DFT results

## monoclinic Ga2O3, complex of a Be atom occupying a Ga lattice site and an In atom occupying a Ga lattice site, charge +1, spin 1, on the Ga site with 4 O at a mean 1.84 Å and the Ga site with 6 O at a mean 2.00 Å, about C1 symmetry, nucleus: O with 3 Ga at 1.87 to 2.00 Å, 4.55 Å from the atom with the most spin
r²SCAN on HSE06 geometries results
remark: in a test radical the isotropic part was over 25% off the all-electron value
isotropic ¹⁷O hyperfine coupling a: -28.6 MHz
axial ¹⁷O hyperfine coupling b (A∥ = a + 2b): -20.7 MHz

## amorphous Si40O70 cell representing SiOₓ at x = 1.75, one He atom, at one cell's lowest site, centred 3.13 Å from the nearest atom of the undisturbed glass, closest contact He to O 3.12 Å
r²SCAN on r²SCAN+rVV10 geometries results
remark: not checked against measurements; the glass is a bond-switching model
solution energy (from the free gas, negative if bound): -0.01 eV

## Si(100)-(2×1), with one H on each dimer atom, after adding 5.1 HCl per nm², one impact of a neutral 25 eV Ar atom, incident along the normal, aimed at a point 0.1 Å from the highest Si atom, on a line that passes 1.65 Å from Cl 1.1 Å above the top and 0.10 Å from Si at the top, slab at 0 K, depths below the host's highest atom, negative above it
r²SCAN molecular dynamics results
remark: one trajectory, not a mean
kinetic energy of the slab (at 1.2 fs): 0.00 eV
kinetic energy of the slab (at 7.1 fs): 0.00 eV
kinetic energy of the slab (at 13 fs): 0.01 eV
kinetic energy of the slab (at 19 fs): 0.24 eV
kinetic energy of the slab (at 26.9 fs): 2.93 eV
kinetic energy of the slab (at 31.5 fs): 7.00 eV

## acetic acid adsorbed on β-Si3N4(10-10) with 4.5 NH2 and 4.5 NH per nm², coverage 0.76 per nm², intact
r²SCAN+rVV10 results
deformation energy of the surface: 0.29 eV
deformation energy of the adsorbate: 0.30 eV
interaction energy of the deformed adsorbate and surface: -1.57 eV
nonlocal dispersion term of the adsorption energy: -0.27 eV

## ZnO in the P63mc structure containing 5.9×10²⁰ lead impurities per cubic centimeter on 1.39% of the zinc lattice positions, periodic array of neutral dopants, at the undoped r2SCAN lattice, no spin-orbit coupling
TASK on r²SCAN geometries results
remark: not checked against measurements
calculated mean energy of the impurity band in the gap (above the valence band edge): 0.58 eV
calculated bottom of the impurity band in the gap (above the valence band edge): 0.48 eV
calculated top of the impurity band in the gap (above the valence band edge): 0.60 eV
filling of the impurity band in the gap: 100 %
share on Pb of the impurity band in the gap: 23 %
share on Pb's neighbors of the impurity band in the gap: 57 %

## α-AlF3(01-12) + 1 AlF3, reaction Al(tfac)2* + F* + Htfac(g) → Al(tfac)3* + HF(g) (tfac = trifluoroacetylacetonate) at the added Al atom (originally bonded to 5 F), 1.92 nm² cell
r²SCAN+rVV10 results
remark: not checked against measurements; a state may be metastable
reaction energy of the ligand's uptake: -0.18 eV

## clean Al(111), ordered monolayer of the sulfonic acid C12H26O3S (R-SO3H → RSO3* + ½ H2, R = dodecyl), 4.15 molecules per nm², 2 per cell
rev-vdW-DF2 results
number of gauche bonds in the tails: 0 per cell
mean number of bonds to the surface: 2 per molecule
mean bond length from the molecule's O to the surface's Al: 1.96 Å

## HfO2 in the tetragonal P42/nmc structure with Al replacing 12.5% of the cations, charge-balanced by vacancies on 3.12% of the O sites, clamped to the polar phase's (111) plane at -2% biaxial strain, in its own lowest orientation, one quasi-random Hf28Al4O62 cell
r²SCAN+rVV10 results
remark: this method missed its lab check; a more distorted form of the stress-free polar phase is lower; the tetragonal cell is distorted, and is tetragonal only on average
energy relative to the polar Pca21 film: -71.4 meV per formula unit

## baddeleyite (ZrO2), complex of an Al atom occupying a Zr lattice site and a N atom occupying an O lattice site, charge +1, spin 1/2, on the O site with 3 Zr at a mean 2.09 Å, about C1 symmetry, nucleus: Zr with 7 O at 2.01 to 2.36 Å, 3.28 Å from the atom with the most spin
DD-PBE0 on HSE06 geometries results
remark: this charge is never the stable one; the isotropic part lacks core polarization
axial ⁹¹Zr hyperfine coupling b (A∥ = a + 2b): -2.00 MHz

## Fe at the Σ5 (210)/[001] symmetric tilt GB in body-centred cubic Mo, one solute atom per 0.89 nm²
RPBE results
remark: only its sign in r2SCAN was checked against measurements
Rice-Wang change in the work of separation per solute atom (negative if embrittling) (solute left where the cleavage finds it): 0.05 eV

## aqueous half-reaction [Ru(NH3)5(H2O)2]⁴⁺ + e⁻ ⇌ [Ru(NH3)5(H2O)]³⁺ + H2O
ωB97M-V/SMD//B3LYP-D4 with 12 explicit outer waters results
remark: the method's mean absolute error on like measurements is 0.19 V
standard reduction potential vs SHE: 1.96 V

## single palladium adatom at a close-packed step of V(110)
transition-state theory on r²SCAN+rVV10 with PBEsol's prefactor results
remark: this method missed its lab check on barriers; the prefactor is assumed, and may be tenfold off
rate per path of descending the step by exchange (25 °C): 1.4e+08 s⁻¹
rate per path of descending the step by exchange (100 °C): 9.3e+08 s⁻¹
rate per path of descending the step by exchange (250 °C): 8e+09 s⁻¹
rate per path of descending the step by exchange (400 °C): 2.6e+10 s⁻¹

## amorphous GaZnO_x (Ga/Zn = 2/1), O atom (bonded to 2 Ga and 1 Zn; 3.59 Å from the defect) at an O vacancy (charge 0; the missing O was bonded to 2 Ga and 2 Zn; nearest metals Ga at 1.6 Å, Ga at 1.8 Å, Zn at 2.5 Å, Zn at 2.6 Å and Zn at 2.8 Å)
LAK on r²SCAN geometries results
remark: such values missed their lab check; a learned potential made the glass
quadrupole coupling C_Q of ¹⁷O: 3.96 MHz

## regular Si atom (as a self-trapping site) near the interface of nitrided SiO2 on Si(001), 1.3 Å into the amorphous SiO2 from interface 1, at a site bonded to 2 N + 2 O
HISS results
remark: one site in one model; shallow levels aren't counted
stable charge across the gap of Si: 0.00 e

## A-La2O3, complex of an Y atom occupying a La lattice site and an O self-interstitial, in its lowest form at each charge
HSE06 results
remark: not checked against measurements
relaxation volume (charge -2, Fermi level at the valence band top): 18.6 Å³
relaxation volume (charge -2, Fermi level at the conduction band bottom): 16.9 Å³
slope of the formation energy with tensile biaxial strain in the (001) plane (charge -2, Fermi level at the valence band top): -113 meV/%
slope of the formation energy with tensile strain under uniaxial stress along [100] (charge -2, Fermi level at the valence band top, minimum over orientations): -27 meV/%
slope of the formation energy with tensile strain under uniaxial stress along [100] (charge -2, Fermi level at the valence band top, maximum over orientations): -7 meV/%

## amorphous SiO2 on β-Ga2O3(001), O atom (bonded to 4 Ga at 1.87 to 2.09 Å; 3.3 Å into the β-Ga2O3 from the interface) in a stack
r²SCAN ΔSCF on HSE06 geometries results
remark: atoms' shifts narrowly missed their lab check; one small model of the interface
core-level O 1s binding-energy shift (relative to the mean line inside the β-Ga2O3): 0.38 eV

## HfSi(210) surface reaction CHOH* → COH* + H* (Si-terminated slab, cell edges b < c < a)
RPBE//rev-vdW-DF2 results
remark: not checked against measurements
reaction energy (each species adsorbed separately): 0.52 eV

## Ti–O bond cleavage in TiF3-OTi(OH)3 (a cluster model of TiO2) by HCl in aqueous solution, 3 further explicit waters, etchant at 1 mol/L, its parts already together, a path on which the metal first binds the new group
ωB97M-V/SMD//B3LYP-D4 results
remark: this method missed its lab check; a structure keeps a stray imaginary mode; includes the metal's uptake of water; the metal may hold too few waters; forms with a further bridge, which can be much lower, were left out
electronic energy of the second intermediate relative to the separated reactants (with the bond whole and a new group other than water on the metal): -111.8 kJ/mol

## aqueous oxidation of the Si-Sb bond of SiH2(OH)-SbH2 (a cluster model of antimony-doped silicon) by H2O2 with HF, 3 further explicit waters, etchant at 1 mol/L, its parts already together, one-step oxidation
ωB97M-V/C-PCM//B3LYP-D4 results
remark: this method missed its lab check
Gibbs energy barrier at 25 °C (largest rise from the reactants or any minimum reached first): 94.4 kJ/mol
log10 of the Eyring rate per bond in s⁻¹ (25 °C, 1 mol/L of preassociated etchant): -3.7

## bixbyite-phase Y2O3 (111) surface after fluorination (3.1 × 10¹⁴ bridging F atoms/cm²), C atom (in C5H7O2; bonded to O and 2 C; one of 2 alike) of reacted acetylacetone (enol) (split into C5H7O2 (on Y) and H (on O)), coverage 0.52 per nm²
PBEsol ΔSCF on r²SCAN+rVV10 geometries results
remark: not checked against measurements; other products may be lower; less sure, as electrons probably drifted into a level that the hole pulls down
core-level C 1s binding-energy shift (relative to C bonded to O and 2 C in gaseous Hacac, C-O 1.25 Å, C-C 1.43 to 1.50 Å): -1.08 eV

## substrate-free Hf0.5Zr0.5O2 film 5 cation layers thick, cut parallel to the (111) plane of the monoclinic P21/c crystal, Hf and Zr in alternate planes, with 4 × (O replaced by 2 F) on each face per 49 Å² cell
r²SCAN+rVV10 results
remark: not checked against measurements
change from the bulk in the spacing between cation layers 1 and 2 (counted from the surface, mean of both faces): 2.8 %
change from the bulk in the spacing between cation layers 2 and 3 (counted from the surface, mean of both faces): -0.1 %

## bare Au(111), ordered monolayer of the phosphonic acid C7H9O3P (R-PO(OH)2 → RPO3H* + ½ H2, R = benzyl), 3.43 molecules per nm², 1 per cell
rev-vdW-DF2 results
remark: this kind of calculation missed its lab check; without the herringbone reconstruction
monolayer thickness (from the uncoated surface's top atom to the molecules', not counting H): 7.0 Å

## grain-boundary diffusion of O in the bcc W Σ13 (510)[001] symmetric tilt boundary
PBEsol results
remark: the same calculation in r2SCAN missed its lab check
segregation energy from its most stable site in bulk W (negative if bound): -3.21 eV

## single Sn adatom on θ-TaN(0001) carrying a complete NH layer on the next N sites
r²SCAN+rVV10 results
remark: this method missed its lab check on barriers; the program warned about an electronic state; the slab's magnetism may be an artefact; an idealized termination
hopping diffusion barrier in the easiest direction: 0.507 eV

## amorphous InZnO_x (In/Zn = 1/1), Zn atom (bonded to 4 O at 1.95 to 2.00 Å) (the higher in coupling of 2 such), defect-free, quenched sample 7
r²SCAN with semicore states results
remark: such values missed their lab check; a learned potential made the glass
quadrupole coupling C_Q of ⁶⁷Zn: 18.1 MHz

## Si-N bond-breaking reaction in wet etching of silicon nitride (modeled as a Si(NH2)F2-N(SiH3)2 cluster) by aqueous HF2⁻ with NH4⁺, 3 further explicit waters, etchant at 1 mol/L, its parts already together, associative path
ωB97M-V/SMD//B3LYP-D4 results
remark: this method missed its lab check
Gibbs energy of the fourth intermediate relative to the separated reactants (adduct, 25 °C): -48.7 kJ/mol
Gibbs energy of the fifth transition state relative to the separated reactants (Si-N breaks, 25 °C): -33.7 kJ/mol
Gibbs energy of the product complex relative to the separated reactants (25 °C): -106.2 kJ/mol

## Ge(111):H (1 H per top Ge), etch step (*Ge)SiH2F + HF(g) → *GeH + SiH2F2(g) (HF breaking the last Si-Ge back bond), 1.25 nm² cell
RPBE//r²SCAN+rVV10 results
remark: not checked against measurements
adsorption energy before reaction (negative if bound): -0.05 eV
reaction energy (from the separated reactants to the separated products): -1.22 eV
reaction energy (from the separated reactants to the adsorbed products, before desorption): -1.14 eV
desorption energy of the gaseous product: -0.07 eV

## dissociation of adsorbed NH3 into adsorbed NH2 and H on Ru(10-15) with 1.8 preadsorbed Cp ligands per nm², 1.69 nm² cell
r²SCAN+rVV10//rev-vdW-DF2 results
remark: the same calculation in rev-vdW-DF2 missed its lab check on clean surfaces' barriers; the clean surface's cell may differ in width
energy of the transition state less that on the clean surface, both relative to the gas: 0.32 eV

## zinc-blende InAs, Bi atom occupying an As lattice site, neutral, 1e20 defects/cm³
HSE06 (partly with r²SCAN force constants) + T-matrix and Boltzmann transport results
remark: the same calculation in r2SCAN missed its lab check
mean phonon-defect scattering rate from the mass change alone (0.5 THz): 0.085 ns⁻¹
mean phonon-defect scattering rate from the mass change alone (1 THz): 3.3 ns⁻¹
mean phonon-defect scattering rate from the mass change alone (1.5 THz): 33 ns⁻¹
mean phonon-defect scattering rate from the mass change alone (2 THz): 10 ns⁻¹

## non-crystalline In–Ga–Zn oxide with [In]:[Ga]:[Zn] = 3:1:1, O atom (bonded to 4 In; 3.26 Å from the defect) at an O vacancy holding two H (charge 0; as two H on metals; the missing O was bonded to 4 In; nearest metals In at 2.1 Å, In at 2.2 Å, In at 2.4 Å, In at 2.6 Å and In at 3.8 Å)
r2SCAN results
remark: such values missed their lab check; a learned potential made the glass; the structure isn't a minimum in HSE06
quadrupole coupling C_Q of ¹⁷O: -1.94 MHz
field-gradient asymmetry η: 0.88

## single Fe adatom on TiN(111) with 1 ML of O occupying the sites of the next N layer
r²SCAN+rVV10 results
remark: this method missed its lab check on barriers; an idealized termination
hopping diffusion barrier in the easiest direction: 0.525 eV

## Al3Hf (I4/mmm, No. 139), freestanding 1.88-nm-thick (101)-oriented thin film, D022 structure, 21 atomic layers, both faces Al-terminated and cut 0.90 Å above the next Al layer, 300 K, current along [010]
r2SCAN results
remark: not checked against measurements; partly reconstructed from the ideal cut
ballistic conductance per width (Fermi level shifted by -0.2 eV): 11.0 G₀/nm
ballistic conductance per width (Fermi level shifted by -0.1 eV): 10.6 G₀/nm
ballistic conductance per width (Fermi level shifted by +0.1 eV): 9.03 G₀/nm
ballistic conductance per width (Fermi level shifted by +0.2 eV): 8.68 G₀/nm